NaTaO3(001) (orthorhombic perovskite type) with a CuPd(110) overlayer by r2SCAN+rVV10 -> film–substrate separation 1.92 Å
Ru(0001) on Sr-ended SrHfO3(101) (orthorhombic perovskite structure) by r2SCAN+rVV10 -> film–substrate separation 2.39 Å
CuPd(110) on TiO2(110) (rutile structure) by r2SCAN+rVV10 -> film–substrate separation 1.82 Å
LiYF4(112) (scheelite type) with an Ag(111) overlayer by r2SCAN+rVV10 -> film–substrate separation 2.43 Å